First-principles data

According to ωB97M-V/C-PCM//B3LYP-D4, the aqueous reaction H2O2 + Si(SiH3)3(SiH2OH) → H2O + Si(SiH3)3(OSiH2OH) (undissociated molecules at 1 mol/L in pure water, no explicit solvent) (remark: checked against only a few measurements) has a Gibbs free energy of reaction at 25 °C of -500.2 kJ/mol.
At the HISS level, N_O in amorphous In-Ga oxide (In:Ga = 1:1) (O position with first-shell Ga at 1.84, 1.85 Å and In at 2.18 Å in the undefected host, EF at the CB minimum, (1/2)N2 and (1/2)O2 as energy references) (remark: a learned potential made the glass; not checked against measurements, and a related check on crystals missed; a single hole may be bound too weakly; one site in one model) shows an E^f (q = 0) of 4.79 eV.
At the ωB97M-V//ωB97X-D3(BJ) level, Cl⁻ formation from gaseous CrO2Cl(NH2) by electron-induced ion-pair dissociation, leaving CrO2(NH2)⁺ (remark: not checked against measurements) shows a minimum energy thermochemically required for the reaction at 0 K of 9.05 eV.
According to HISS, Si_2O≡Si dangling bond near the interface in Si(001)/SiO2/Al2O3 (d = 0.6 Å into Si, interface 1: upper Si(001)/SiO2) (remark: one site in one model; the same calculation in HSE06 failed its lab check) has an effective electron correlation energy, U_eff, of the defect in charge state 0 of 1.16 eV.
According to r2SCAN+rVV10, a polar Pca2_1 Hf0.5Zr0.5O2(001) slab between the O faces of two RuO2(100) electrodes shorted together (8 cation planes thick, ordered alloy, rutile RuO2 strained to fit the film, abrupt single-domain model, polarization counted from cubic fluorite, polarized from bottom to top, with one O moved from the film's outermost layer into the electrode at the top interface, one per 79 Å², neutral cell, planes counted from the interface that the polarization points away from) (remark: not checked against measurements; the moved atom left the layer that it was put in; the defect is spread over several sites; the film became distorted at an interface) has a g(EF) for cation layer 7 of 0.0014 per eV per cation and a g(EF) for cation layer 8 of 0.026 per eV per cation.
At the a collision-limit estimate on CCSD(T)//PBE0-D3(BJ) level, the gas-phase reaction RhF2 → RhF + F (remark: not checked against measurements; spin-orbit coupling is treated only roughly; the program warned about an electronic state) shows a log10 k∞ (s⁻¹), upper bound, 200 °C of -28.7, a log10 k∞ (s⁻¹), upper bound, 300 °C of -20.8 and a log10 k∞ (s⁻¹), upper bound, 400 °C of -15.2.
At the ωB97X-D3(BJ) level, gas-phase silyl group transfer between AlH(CH3)2 and SiH4 producing AlH(SiH3)(CH3) and CH4 shows an activation entropy ΔS‡ at 298 K and 1 bar for the singlet pathway from isolated reactants of -135.6 J/(mol K) and a change in zero-point energy on going from the free reactants to the singlet transition state of 3.8 kJ/mol.
At the rev-vdW-DF2 level, the surface step IrHCl2* + H* → IrCl2* + H2* on the (111) face of iridium (remark: this method puts whole depositions too far uphill; a bond is so stretched that an adsorbate may be little more than its pieces) shows an energy of reaction with all species adsorbed separately of 1.08 eV.
At the B3LYP-D4/C-PCM level, the first transition state in the aqueous cleavage of the Si-Si bond of Si(OH)2F-SiH3 (a cluster model of silicon) by OH⁻ (3 further explicit waters, etchant at 1 mol/L, associative path; at this point: Si-O forms) shows an interatomic distance r(Si-Si) for the bond to the departing group of 2.330 Å, a magnitude of the imaginary vibrational frequency of 102 cm-1, a length of the forming Si–O bond of 2.475 Å and an entering group–reaction centre–leaving group angle of 77 deg.
According to PBE0-D3(BJ)//ωB97X-D3(BJ), the gas-phase dissociative ionization e⁻ + ZrMe2 → ZrMe⁺ + CH3 + 2 e⁻ (remark: not checked against measurements; a ground state's spin is unsure) has a minimum energy thermochemically required for the reaction at 0 K of 9.16 eV.
At the DD-r2SCAN level, interstitial As in CuAu-I ordered InGaAs2 [P-4m2] (an ordered alloy, in its lowest form at each charge) (remark: not checked against measurements) shows a ΔV_rel (q = +1, EF = EV) of 31.7 Å3, a trace of the relaxation volume tensor for q = +1, EF at the CBM of 47.6 Å3, a sensitivity of the defect formation energy to biaxial tensile strain in the (001) plane, charge state +1, electron chemical potential at the VBM of -258 meV/%, a min. dE_f/dε over orientations (uniaxial stress ∥ [100], tetragonal cell, tensile ε > 0, q = +1, EF = E_VBM) of -142 meV/% and a strain coefficient of the formation energy (tension positive) for uniaxial loading along [100] of the tetragonal cell with free lateral relaxation, most positive over orientations, charge +1, Fermi level at EV of -111 meV/%.
At the PBEsol + transition-state theory with r2SCAN vibrations level, a vacant aluminum site (Va_Al) in Ru2Al3 [I4/mmm, #139] (remark: the same calculation in r2SCAN missed its lab check on diffusion in compounds; uses lower magnetic states in which it wasn't relaxed) shows a log10 D_defect (cm²/s) at 300 °C, in-plane (⊥ c) of -9.6.